Computed values

DFT-PBEsol run on FePd (space group P4/mmm), cleavage on the (001) plane, L10 structure, cut between atomic planes 1.86 Å apart, with Fe outermost on one side and Pd on the other finished: rigid separation energy (at a rigid opening of 0.15 Å) = 0.130 J/m², rigid separation energy (at a rigid opening of 0.3 Å) = 0.438 J/m², rigid separation energy (at a rigid opening of 0.45 Å) = 0.847 J/m², rigid separation energy (at a rigid opening of 0.6 Å) = 1.300 J/m², rigid separation energy (at a rigid opening of 0.8 Å) = 1.905 J/m², rigid separation energy (at a rigid opening of 1.05 Å) = 2.585 J/m²